{"compound": "LaBiTi2O6", "space_group": "R32", "system": "at 7.5 GPa", "method": "SCAN", "average DOS within approximately ±0.2 eV of the Fermi level [states/eV per atom]": 0.351}
{"compound": "VWS4", "space_group": "P-6m2, No. 187", "method": "DFT (LDA)", "average DOS within approximately ±0.2 eV of the Fermi level [states/eV per atom]": 0.507, "maximum spin magnetic moment on a single atom [μ_B]": 0.000}
{"compound": "SrIn4", "space_group": "I4/mmm, No. 139", "method": "PBE+D3(BJ)", "remark": "doubtful", "average DOS within approximately ±0.2 eV of the Fermi level [states/eV per atom]": 0.268}
{"compound": "TiVCu3Cd3", "space_group": "P4mm, No. 99", "method": "DFT-PBEsol", "average DOS within approximately ±0.2 eV of the Fermi level [states/eV per atom]": 0.744, "spin polarization near the Fermi level [%]": -8.30, "maximum spin magnetic moment on a single atom [μ_B]": 0.286}
{"compound": "Au2PbP2", "space_group": "Cmcm, No. 63", "method": "DFT-PBE", "average DOS within approximately ±0.2 eV of the Fermi level [states/eV per atom]": 0.338}
{"compound": "Pd3Sn2Bi2", "space_group": "Cm, No. 8", "system": "9 GPa", "method": "DFT (LDA)", "average DOS within approximately ±0.2 eV of the Fermi level [states/eV per atom]": 0.355}
{"compound": "Co2PdNi4", "space_group": "R-3m, No. 166", "system": "+1.2% equibiaxial strain in (0001)", "method": "DFT-PBE", "average DOS within approximately ±0.2 eV of the Fermi level [states/eV per atom]": 1.412, "spin polarization near the Fermi level [%]": -75.49, "maximum spin magnetic moment on a single atom [μ_B]": 1.817, "strain energy Es [meV per atom]": 3.926, "mean in-plane stress σ∥ (positive = tensile) [GPa]": 4.434}
{"compound": "MoTiSe4", "system": "free-standing 2D crystal", "method": "revPBE", "average DOS within approximately ±0.2 eV of the Fermi level [states/eV per atom]": 0.572}
{"compound": "BiSbTe3", "space_group": "Cm, No. 8", "method": "DFT (LDA)", "remark": "doubtful", "average DOS within approximately ±0.2 eV of the Fermi level [states/eV per atom]": 0.056}
{"compound": "LuTe", "space_group": "Fm-3m, No. 225", "system": "using the LuSe cell parameters", "method": "PBE+D3", "average DOS within approximately ±0.2 eV of the Fermi level [states/eV per atom]": 0.408, "mean Fermi speed [10⁵ m/s]": 10.00}
{"compound": "TaNb2N3", "space_group": "Immm, No. 71", "method": "DFT-PBE", "average DOS within approximately ±0.2 eV of the Fermi level [states/eV per atom]": 0.461}
{"compound": "Ag2Ga", "space_group": "P-62m", "system": "+0.5% biaxial strain in the (0001) plane", "method": "DFT-PBE", "remark": "doubtful", "average DOS within approximately ±0.2 eV of the Fermi level [states/eV per atom]": 0.297}